Simulation summary

crystal  space group  system  method  remark  electron work function [eV]
titanium aluminide  -  thin (110)-oriented layer, ≈8-Å-thick layer, film plane {100} in the underlying cubic frame, outermost Al exchanged for Ga  r2SCAN meta-GGA  doubtful  4.0
H2FeO2  P-3m1  sheet, 3 layers  rev-vdW-DF2  -  2.1